- ordered Hf$_{0.5}$Ti$_{0.5}$B$_{2}$ (P6/mmm): DFT-HSE06 (remark: doubtful: it includes the strain energy of another functional's geometry) energy of formation -1.12 eV per atom